First-principles data

1. clean amorphous Al₂O₃, N atom (bonded to 3 H, and to Al of the surface) of intact adsorbed NH3, adsorbed at an areal density of 0.90/nm²: r²SCAN ΔSCF on r²SCAN+rVV10 geometries (remark: not checked against measurements; one small patch, and a learned potential made the glass) ΔBE(N 1s) vs. gas-phase NH₃ (reference N bonded to 3 H) 2.19 eV, N 1s XPS shift due to initial-state effects, relative to N with 3 bonded H neighbors in NH₃ vapor 3.33 eV, final-state contribution to the N 1s core-level shift relative to N bonded to 3 H in gas-phase NH₃ -1.14 eV
2. gallium(III) nitride, pair made of Zn substituting for Ga and interstitial Be, charge +1, atom: N with 1 Be at 1.66 Å, 3 Ga at 1.99 to 2.04 Å and 1 Zn at 2.16 Å, 1.7 Å from the defect: r²SCAN ΔSCF (remark: such values missed their lab check) N 1s XPS chemical shift relative to the defect-free host 0.69 eV, N 1s BE shift due to initial-state effects, relative to the perfect lattice 0.71 eV, final-state contribution to the N 1s core-level shift relative to the perfect crystal -0.02 eV
3. beta-Si3N4 (space group P63/m), Au on Si's site, charge -3, atom: N with 2 Si at 1.67 to 1.71 Å and 1 Au at 2.05 Å, 2.1 Å from the defect: HSE06 ΔSCF on r²SCAN geometries (remark: such values missed their lab check) N 1s XPS chemical shift vs. the equivalent site in the defect-free crystal -2.74 eV, N 1s BE shift referenced to the mean over N sites in the pristine host -2.64 eV
4. hydroxylated monoclinic HfO2(-111), with 2.3 terminal OH and 2.3 bridging OH per nm², N atom (bonded to 2 C and Sn; N-C 1.44 to 1.45 Å, N-Sn 2.07 Å) of intact adsorbed Sn(NMe2)4, coverage 0.76 per nm²: r²SCAN ΔSCF on r²SCAN+rVV10 geometries (remark: not checked against measurements; at best metastable, as a reacted form is lower) N 1s XPS peak shift in binding energy, referenced to the N site bonded to 2 C and Sn in the gas-phase TDMASn precursor -0.58 eV, N 1s core-level shift in the initial-state approximation, referenced to N bonded to 2 C and Sn in gaseous tetrakis(dimethylamino)tin 0.22 eV, ΔE_FS, final-state part of the N 1s CLS referenced to N bound to 2 C and Sn in gaseous Sn(N(CH3)2)4 -0.80 eV
5. h-BN (space group P63/mmc), N on B's site next to interstitial H, at the measured lattice, charge +1, atom: N with 1 H at 1.05 Å and 3 N at 1.47 Å, part of the defect: r²SCAN ΔSCF (remark: such values missed their lab check) N 1s XPS chemical shift relative to the defect-free host 7.57 eV, N 1s BE shift due to initial-state effects, relative to the perfect lattice 7.94 eV, final-state contribution to the N 1s core-level shift relative to the perfect crystal -0.37 eV
6. am-InGaZnO₄ with a surface OH concentration of 6.9 per nm², N atom (in C12H33N4Zr; bonded to 2 C and Zr, and to Ga of the surface) of reacted Zr(NEtMe)4 (turned into C12H33N4Zr (with H from the slab, on Ga and O)), adsorbed at an areal density of 0.43/nm²: HSE06 ΔSCF on r²SCAN+rVV10 geometries (remark: not checked against measurements; one small patch, and a learned potential made the glass; the surface is metastable, as it has a lower form; other products may be lower) N 1s core-level shift with respect to N bound to 2 C and Zr in gaseous Zr(NEtMe)4 0.44 eV
7. amorphous HfO₂ layer between (001)-oriented TiN electrodes, N atom (bonded to 6 Ti at 1.97 to 2.46 Å; 2.1 Å from the defect's centre; 4.0 Å into the electrode from the electrode's other outer plane) at interstitial O (3.2 Å into the electrode from the electrode's outer plane) in a stack: PBEsol ΔSCF on r²SCAN geometries (remark: atoms' shifts narrowly missed their lab check; one small model of the interface; the stack has a lower, rebuilt form) XPS binding-energy shift of N 1s from the same atom's defect-free value -0.72 eV, N 1s chemical shift due to initial-state effects, relative to the same atom in the defect-free system -0.47 eV, final-state (screening) contribution to the N 1s binding energy shift relative to the same atom in the defect-free structure -0.25 eV
8. anatase TiO₂(001) hydroxylated to 4.7 terminal OH groups/nm², N atom (in C8H24N4Ta; bonded to 2 C and Ta; one of 4 alike) of the adsorbed product of the step O-H* + Ta(NMe2)5 → O-Ta(NMe2)4* + HNMe2, adsorbed at an areal density of 0.78/nm²: r²SCAN ΔSCF on r²SCAN+rVV10 geometries (remark: not checked against measurements; the real surface's full reconstruction is left out; the product may have lower forms) N 1s binding energy shift with respect to N bonded to 2 C and Ta in gaseous pentakis(dimethylamido)tantalum, average of 5 such atoms 0.78 eV, initial-state term of the N 1s BE shift, ref. N bonded to 2 C and Ta in gaseous Ta(NMe2)5 (average of 5 such atoms) 1.75 eV, ΔE_FS(N 1s) relative to N bonded to 2 C and Ta in gaseous Ta(NMe2)5, mean over 5 such atoms -0.97 eV